Simulation summary

AlInS3 [R3m], on the lattice of AlInSe3 | ωB97X | calculated lowest direct band-gap energy E_dir 6.910 eV
BiBr3 [P21/c], +0.5% uniaxial strain along [010] | rev-vdW-DF2 (remark: doubtful) | harmonic mean of the directional hole effective masses 2.793 m₀
ScMn2B6 [Immm], no spin | LAK (remark: doubtful: it includes the strain energy of another functional's geometry) | ΔE vs. FM start 303.1 meV per Mn atom
Ca1 H4 K2 [I4/mmm, No. 139] | PBEsol | effective mass of electrons 0.93 m₀